DFT results

As substituting for P (site 1 of 3) in W2P3 (space group C2/m) (1 in 18) was studied in PET-OMat-S (machine-learned potential), where its substitution energy E_sub equals 0.7 eV.
Within r2SCAN+rVV10, the (11-20) surface of CrN2 (space group P-6m2) (5.4 Å film) (remark: doubtful: it includes the strain energy of another functional's geometry) is found to have a surface energy γ of 2.7 J/m^2.